Relaxed structures from a DFT study of the reaction Cu(Me-amd)* → Cu(CH3NC(CH3)NCH2)* + H* on Al-terminated θ-CuAl2(001) precovered with 6.2 C2H5 per nm²

They can include metastable forms and reference structures, such as a clean host or a free molecule. Learned potentials proposed many of the starting structures, and made any amorphous part.

A slab (Al64C18Cu24H45), relaxed in rev-vdW-DF2 with the first 48 atoms held:
151
Lattice="12.0884 0 0 0 12.0884 0 0 0 27.5" pbc="T T F"
Al 3.979 0.957 6
Al 10.023 0.957 6
Al 0.957 2.065 6
Al 7.001 2.065 6
Al 5.088 3.979 6
Al 11.132 3.979 6
Al 2.065 5.088 6
Al 8.11 5.088 6
Al 3.979 7.001 6
Al 10.023 7.001 6
Al 0.957 8.11 6
Al 7.001 8.11 6
Al 5.088 10.023 6
Al 11.132 10.023 6
Al 2.065 11.132 6
Al 8.11 11.132 6
Cu 0 0 7.218
Cu 6.044 0 7.218
Cu 3.022 3.022 7.218
Cu 9.066 3.022 7.218
Cu 0 6.044 7.218
Cu 6.044 6.044 7.218
Cu 3.022 9.066 7.218
Cu 9.066 9.066 7.218
Al 2.065 0.957 8.435
Al 8.11 0.957 8.435
Al 5.088 2.065 8.435
Al 11.132 2.065 8.435
Al 0.957 3.979 8.435
Al 7.001 3.979 8.435
Al 3.979 5.088 8.435
Al 10.023 5.088 8.435
Al 2.065 7.001 8.435
Al 8.11 7.001 8.435
Al 5.088 8.11 8.435
Al 11.132 8.11 8.435
Al 0.957 10.023 8.435
Al 7.001 10.023 8.435
Al 3.979 11.132 8.435
Al 10.023 11.132 8.435
Cu 0 0 9.653
Cu 6.044 0 9.653
Cu 3.022 3.022 9.653
Cu 9.066 3.022 9.653
Cu 0 6.044 9.653
Cu 6.044 6.044 9.653
Cu 3.022 9.066 9.653
Cu 9.066 9.066 9.653
Al 3.932 0.919 10.75
Al 10.076 0.977 10.824
Al 6.987 2.128 10.759
Al 5.05 4.029 10.838
Al 2.084 5.131 10.815
Al 9.969 6.963 10.759
Al 0.961 8.127 10.786
Al 5.122 9.929 10.758
Al 11.109 10.052 10.809
Al 8.163 11.141 10.777
Al 0.927 2.103 10.852
Al 11.173 3.998 10.874
Al 8.054 5.04 10.866
Al 7.018 8.013 10.916
Al 2.003 11.062 10.911
Al 3.994 7.008 10.971
Cu 9.126 2.991 12.127
Cu 0.051 6.127 12.127
Cu 9.041 9.05 12.109
Cu 6.081 12.064 12.052
Cu 3.014 3.114 12.16
Cu 6.029 6.011 12.249
Cu 2.959 9.028 12.197
Cu 12.066 12.038 12.173
Al 5.289 2.09 12.943
Al 9.88 5.284 12.931
Al 8.18 0.779 12.967
Al 2.206 0.92 12.971
Al 11.222 8.355 12.963
Al 6.839 9.889 12.972
Al 4.045 11.132 13.03
Al 1.265 4.35 13.406
Al 10.664 1.542 13.517
Al 7.325 4.067 13.526
Al 7.97 7.165 13.523
Al 4.907 8.04 13.498
Al 4.567 4.551 13.647
Al 10.036 10.878 13.554
Al 1.547 7.536 13.659
Al 1.123 10.347 13.723
H 11.467 3.88 14.976
C 0.312 4.437 15.182
H 0 5.494 15.15
H 1.686 0.116 15.35
H 11.591 0.365 15.449
C 11.354 1.437 15.391
H 0.251 1.93 15.376
H 10.33 7.297 15.433
H 7.597 1.58 15.454
H 3.485 3.373 15.521
C 7.597 3.766 15.503
C 3.876 4.409 15.525
H 2.971 5.035 15.469
C 8.144 7.23 15.533
C 4.918 7.909 15.495
H 7.632 10.329 15.456
C 9.826 10.416 15.516
H 2.869 10.943 15.496
C 1.778 11.115 15.528
H 10.015 9.338 15.626
H 8.68 3.853 15.688
H 5.845 7.353 15.663
C 1.728 7.521 15.677
H 6.016 2.275 15.826
H 2.38 8.396 15.82
H 5.488 10.022 15.804
H 9.684 5.734 15.931
H 4.123 7.251 15.856
H 7.885 8.236 15.893
C 7.099 2.408 15.991
H 7.4 6.544 15.963
H 2.343 6.657 15.964
C 9.526 6.821 16.019
H 7.116 4.574 16.072
C 8.444 10.757 16.074
H 10.596 10.918 16.117
H 8.267 11.84 16.106
C 4.951 9.202 16.315
H 11.966 8.457 16.396
H 3.94 9.572 16.534
C 10.555 1.837 16.628
H 10.269 2.899 16.625
H 1.323 3.127 16.648
C 0.83 4.109 16.583
C 0.548 7.62 16.638
H 9.628 1.253 16.709
H 12.034 6.707 16.657
C 4.577 4.682 16.86
H 1.559 4.854 16.927
H 5.127 5.632 16.871
C 1.285 10.827 16.948
H 0.19 10.837 17.043
H 7.294 2.249 17.067
H 5.283 3.883 17.117
H 9.699 7.095 17.075
H 8.297 10.367 17.097
H 0.007 4.111 17.316
H 5.453 9.054 17.288
H 1.629 9.85 17.31
H 11.134 1.659 17.55
H 1.677 11.585 17.647
H 3.838 4.728 17.68
H 0.905 7.779 17.671
